Crystal	Space group	Functional	Remark	ΔH_mix relative to BiInO3 (R32) and BiGaO3 (R32) [meV/atom]
Bi2InGaO6	R3	RPBE	doubtful: it includes the strain energy of another functional's geometry	-2.660